DFT results

- BiScO3 [R3c]: DFT (PBEsol) bulk modulus B_0 112 GPa